HSE run on B-niobia, Zr replacing Nb finished: distance of the Zr atom from the lattice site, charge +1 = 0.14 angstrom